Simulation summary

Crystal; System; Theory; Remark; Result
Sn at the (10-11)[1-210] symmetric tilt grain boundary in hcp Ru; substituting for Ru, 7.6 solute atoms per nm²; r²SCAN + Landauer transport; "this method missed its lab check on pure metals' clean boundaries; may not be converged"; "impurity-induced excess boundary resistance (resistance × area) 0.983 fΩ m²; Sharvin-corrected specific resistance 1.27 fΩ m²; mean reflection coefficient for electrons 67.3 %; Landauer conductance per unit area 0.5310 ×10¹⁵ S/m²"
reaction MoO2(acac)2* → MoO2(CH3C(O)CHC(CH2)O)(acac)* + H* on Mo(321); acac: acetylacetonate; r²SCAN+rVV10//rev-vdW-DF2; the same calculation in rev-vdW-DF2 missed its lab check; "reaction barrier measured from the adsorbed reactant 0.13 eV; transition-state energy referenced to the vapor-phase reactant -7.50 eV"
fluorinated monoclinic HfO2(-111), with 18.3 F per nm²; one impact of a neutral 50 eV Ar atom, incident along the normal, on a line that passes 1.14 Å from F 1.0 Å above the top and 1.30 Å from Hf 0.5 Å below the top, slab at 0 K; r²SCAN; "not checked against measurements; one trajectory, not a mean"; lasting energy change (of the relaxed slab holding the Ar and whatever left it, at rest, over the untouched slab and the free projectile) 7.52 eV
amorphous InGaZnO4 (cooled at 270 K/ps); "Ga atom (bonded to 4 O; 3.38 Å from the defect) at an O vacancy (charge +2; the missing O was bonded to 1 In and 3 Zn; nearest metals Zn at 1.9 Å, Zn at 2.1 Å, In at 2.6 Å, Zn at 2.9 Å and Ga at 3.3 Å)"; r²SCAN; "such values missed their lab check; a learned potential made the glass; includes a lasting rearrangement of the glass"; "⁷¹Ga quadrupole coupling constant (C_Q) 31.7 MHz; EFG asymmetry parameter η 0.26"
amorphous SiO₂ with 4.1 OH/nm²; "reaction O-H* + RuO4 → O-RuO3(OH)* at a full inhibitor layer of acetic acid (bound by AcOH + OH* → C2H3O2* + H2O; 3.4 per nm²), less one molecule per cell,, 1.45 nm² supercell"; r²SCAN+rVV10; "one patch of a glass that a learned potential made; the slab has a lower form"; "partial charge of the reacting H atom at the transition state from Bader analysis 0.65 e; partial charge of the reacting Ru atom at the transition state from Bader analysis 2.44 e"
gaseous Ge(NMe2)4; -; PBE0-D3(BJ); -; "permanent dipole moment 0.01 D; HOMO level -5.77 eV; calculated E_gap (HOMO-LUMO) 5.52 eV; ZPE correction to the electronic energy 865.4 kJ/mol; S°(298 K) 573 J/(mol K); harmonic wavenumber of the most intense infrared absorption 2965 1/cm"
clean Si(111)-2×2 with adatoms; band of the rock of GeH3 bonded to Si (2 modes per cell) at the reacting site after the step GeH4(g) → GeH3* + H* (at an adatom and the nearest rest atom (bare Si and bare Si)), cell area 1.5 nm²; GGA-PBEsol; "not checked against measurements; the product may have lower forms; rough, from few k-points"; IR intensity per cell summed over both in-plane directions 3.0 km/mol